Crystal; Symmetry; System; Method; Calculated electronic band gap [eV]
Ta2MoO8; Cmm2, No. 35; -; HSE06@PBE; 2.95
PdCu4Ag; F-43m, No. 216; -; WC; 0.00
Ti2WAl2; C2/m; +2.4% biaxial strain in the (001) plane; DFT-HSE06; 0.00
ordered Si0.5Ge0.5O2; I-4, No. 82; +3.6% shear strain between [100] and [001]; DFT-HSE06; 6.80